First-principles data

Task: estimate the PBEsol result for interstitial O at the asymmetric 52.2° grain boundary (3 -4 0)/(2 -11 10) (Σ75) in bcc Mo (site ranked 135 of 142 from the most stable by a learned potential, 0.67 solute atoms per nm²) (remark: not checked against measurements).
Answer: E_seg relative to the most stable site in bulk Mo (negative if bound) -0.08 eV